PdPt3Ge4 (space group Pm) by DFT-PBEsol => mean Pt–neighbor distance (10 nearest neighbors) 2.732 angstrom, mean Pd–neighbor distance (10 nearest neighbors) 2.729 angstrom
Ta2V3Mn (space group R-3m), Nb_V, 1 of 12 replaced by DFT-r2SCAN => density of states within about 0.4 eV of the Fermi energy 0.534 states/eV per atom
ZnGeCSe (space group I212121), Ga substituting for Ge, under +3% of biaxial strain in the (100) plane (on the ordered crystal's own axes), 12.5% Ga by DFT-PBEsol (remark: doubtful) => mean distance between the dopant and its 2 nearest neighbours 1.992 angstrom
Ba3LaAs2 (space group C2/m), Pb substituting for As, 1 in 10 by DFT-PBEsol => density of states within about 0.4 eV of the Fermi energy 0.764 states/eV per atom
monoclinic hafnium(IV) oxide (space group P21/c), (0 0 1) surface plane, 10.5 Å slab by DFT-PBEsol (remark: doubtful: a label or description may not fit the structure that was computed) => valence band maximum below the vacuum level 7.23 eV
ScTaMnCo (space group P4mm), (1 1 0) surface plane, 10.8 Å slab by DFT-PBE (remark: doubtful: it includes the strain energy of another functional's geometry) => γ_surf 2.19 J m-2
CsCNS (space group Pnma), Ga_C, 1 of 8 replaced by DFT (LDA) => total magnetic moment per cell 1 μB, maximum local spin moment 0.538 μB
TiNiSi2, (001) film, about 10 Å thick (on the ordered crystal's own axes), with Ta for the outermost Ti by PW91 => computed band gap Eg 0.00 eV
ordered Zr0.5Ti0.5N (space group Pmmn), (1 0 0) surface plane, 7.7 Å slab by revPBE (remark: doubtful: it includes the strain energy of another functional's geometry) => γ_surf 2.38 J m-2
ZrWN2O2 (space group Pc), (010) surface, 10.2 Å film by DFT-PBE => valence band maximum below the vacuum level 7.09 eV
AlPO4 (aluminium orthophosphate) (space group P21), (0 0 1) surface plane, 13.4 Å slab by DFT (LDA) => valence band maximum below the vacuum level 8.15 eV
NbWCr2N2 (space group P4/nmm), (100) surface, 4.5 Å film by MACE-MPA-0 (machine-learned potential) => γ_surf 2.59 J m-2
Si2GeN4 (space group P21/m) by MACE-MPA-0 (machine-learned potential) => heat of formation -0.81 eV per atom
ZnSnPAs (space group P3m1), neutral As vacancy, 36-atom cell by DFT-PBEsol => average nearest-neighbor outward relaxation at the defect site -0.176 angstrom, maximum host-atom displacement Δr_max 0.337 angstrom
Ag3Al (space group I4/mmm), (1 0 0) surface plane, 6.0 Å slab by DFT-PBEsol (remark: doubtful: the k-mesh, or the interpolation on it, may be too coarse) => density of states within about 0.2 eV of the Fermi energy 0.336 states/eV per atom
Mg3ZnS4 (space group Pm-3m), Al substituting for Zn, 1 in 4 by WC => computed E_gap (HOMO-LUMO) 0.000 eV
MoP (space group P-6m2) by DFT-PBE (remark: doubtful: it includes the strain energy of another functional's geometry) => heat of formation -0.68 eV per atom
MgMnGe, (001) thin film, ≈13 Å thick, Mg → Cd substitution at the outermost Mg sites by DFT-r2SCAN (remark: doubtful) => density of states within about 0.2 eV of the Fermi energy 0.544 states/eV per atom, near-EF spin polarization 12.55 %
Sr2AsH (space group P4/mmm) by DFT-PBEsol => density of states within about 0.4 eV of the Fermi energy 0.062 states/eV per atom
Sn2GeSeTe2 (space group P3m1), (11-20) surface plane, 8.7 Å slab by DFT-PBE => valence band maximum below the vacuum level 4.71 eV
rock-salt zirconium(III) nitride, B_N, 1 of 16 replaced by r2SCAN+rVV10 => density of states within about 0.4 eV of the Fermi energy 0.309 states/eV per atom
TiSiC2 (space group P3m1), Ti_i (q = 0), 36-atom simulation cell, with respect to the elemental phases by DFT-PBE (remark: doubtful: it includes the strain energy of another functional's geometry) => E_f 2.53 eV
CoAgAs2 (space group P-3m1), (11-20) surface plane, 7.6 Å slab by DFT (LDA) (remark: doubtful: it includes the strain energy of another functional's geometry) => γ_surf 1.10 J m-2
BiI3 (bismuth(III) iodide), 2D slab by DFT-HSE06 => computed band gap Eg 3.34 eV